{"compound": "Cu3Ag4AuAl", "space_group": "Cm", "method": "SG4", "remark": "doubtful: it includes the strain energy of another functional's geometry", "Ag4Au4Al–Cu4Ag4Al mixing energy (Cm endmembers as reference) [meV per atom]": -6.925}